Computed values

Q: What does PET-MAD-S 1.6 (machine-learned potential) give for a neutral Sc vacancy defect (15-fold site) in Sc<sub>3</sub>Pd<sub>2</sub>Zn<sub>7</sub> (space group C2/m, no. 12) (36-atom cell, from the pure elements)?
A: The formation energy is 1.79 eV.

Q: What does DFT-r2SCAN give for Ga substituting for Ge in V5B2Ge (space group Fmmm) (1 in 4)?
A: The density of states within about 0.4 eV of the Fermi level is 0.472 states/eV per atom.

Q: What does DFT (LDA) give for the (10-10) surface of Y<sub>3</sub>PdZn<sub>3</sub>Si<sub>2</sub> (space group P-62m, no. 189) (5.9 Å film)?
A: The work function is 3.35 eV.

Q: What does r2SCAN+rVV10 give for the (110) surface of FeRh<sub>2</sub>In (space group Fm-3m, no. 225) (4.4 Å film)?
A: The magnetic moment is 1.14 μB/atom.

Task: estimate the DFT-HSE06 result for the (101) surface of Nb<sub>3</sub>IrPt<sub>2</sub> (space group P4/mmm, no. 123) (10.9 Å film).
Answer: calculated band gap 0.00 eV

Q: What does DFT-HSE06 give for the (11-20) surface of KLaSSe (space group R3m, no. 160) (4.3 Å film)?
A: The mean distance to the nearest neighbour is 2.829 Å, the distance between the film's outermost nuclei is 2.382 Å and the shortest distance between two atoms is 2.678 Å.

Task: estimate the PET-MAD-S 1.6 (machine-learned potential) result for MgInSnBi (space group P4mm).
Answer: volume 26.5 Å³/atom

Q: What does r2SCAN+rVV10 give for a 2D sheet of VP<sub>2</sub>S<sub>6</sub> (space group R3, no. 146) (1 layer)?
A: The magnetic moment is 0.11 μB/atom.

Task: estimate the DFT-PBEsol result for the (010) surface of Ba<sub>2</sub>Cu<sub>3</sub>O<sub>5</sub> (space group Immm, no. 71) (5.9 Å film).
Answer: density of states within about 0.2 eV of the Fermi level 0.518 states/eV per atom

Q: What does N12 give for LuScInF7 (space group Immm)?
A: The electron effective mass is 5.70 m_e.

Task: estimate the TM result for the (100) surface of MgLaCu2Al (space group I-4m2) (8.3 Å film) (remark: doubtful: it includes the strain energy of another functional's geometry).
Answer: surface energy 1.31 J/m2

Task: estimate the DFT-PBEsol result for La substituting for U (18-fold site) in U2Ni12P7 (space group P-6) (1 in 4).
Answer: lattice constant a 8.968 Å, lattice constant c 3.668 Å, mean distance from the doped site to its 18 nearest neighbours 3.017 Å and change in volume per atom 1.188 %

Q: What does HISS give for the (100) surface of Co2AgCu (space group I4/mmm) (3.6 Å film)?
A: The calculated band gap is 0.00 eV.

Q: What does DFT-HSE06 give for MgLa2HfO6 (space group R-3)?
A: The formation energy is -3.44 eV/atom.

Task: estimate the DFT-HSE06 result for TaV<sub>2</sub>Ga (space group P4/mmm, no. 123).
Answer: bulk modulus 189 GPa

Task: estimate the DFT-PBEsol result for Ir incorporated on the Co sublattice in Zr<sub>5</sub>CoSb<sub>3</sub> (space group P6<sub>3</sub>/mcm, no. 193) (1 in 4).
Answer: substitution energy -0.51 eV